Simulation summary

Within r2SCAN meta-GGA, BaIr2B2 (Fddd, #70) is found to have a calculated density of 11.21 g/cm3, a decomposition energy (negative if stable) of -34 meV/atom, a cohesive energy of 6.34 eV/atom and an electronic density of states at the Fermi level N(E_F) of 0.22 per eV per atom.

Within HSEsol, InGa3Al4I16 (P2, #3) is found to have a calculated electronic band gap of 3.51 eV.

Within r²SCAN's bands fitted to HSE06's (with spin-orbit coupling), GeAsTe (Pnna, #52) (temperature: 900, bands: hse06, carriers: electrons, doping: 19) is found to have a band-gap energy of the bands employed, from HSE06 with spin-orbit coupling (SOC) of 1.71 eV.

Cu3Ni2VO6 (C2/m) was studied in r2SCAN meta-GGA, where its formation energy equals -1.31 eV/atom.

PbFe2O4 (Pnma) was studied in r²SCAN+U, where its shear modulus equals 75 GPa and its modulus of elasticity equals 196 GPa.

Li2Y6N7 (R-3m) was studied in r2SCAN meta-GGA (remark: the magnetic order is undecided), where its total magnetic moment per atom equals 0.05 μ_B/atom.

Within r²SCAN+rVV10, the (100) surface of LiBiSe2 (P41212) is found to have an E_vac − E_VBM of 5.10 eV.

HfOS (hafnium oxysulfide) (R3m, #160) was studied in r²SCAN+rVV10, where its shear modulus equals 71 GPa and its modulus of elasticity equals 182 GPa.

Within r2SCAN meta-GGA, Fe3Co3Rh2 (P4/mmm) is found to have a shear modulus of 98 GPa and a modulus of elasticity of 254 GPa.

Within HSE06 hybrid DFT, GeB2O5 (P2_1, #4) is found to have a BTE-calculated κ_latt in the direction of easiest heat flow at 300 K (DFT-HSE06) of 18.59 W/m·K.

GaGeSbO6 (P4_2nm, #102) (temperature: 300, bands: hse06, carriers: electrons, doping: 19) was studied in derived from HSE06 and from r²SCAN's bands fitted to HSE06's (with spin-orbit coupling), where its bandgap calculated with spin–orbit coupling (SOC) equals 3.26 eV.

TlCl3 (Fddd) was studied in r2SCAN meta-GGA, where its shear modulus equals 5 GPa and its modulus of elasticity equals 12 GPa.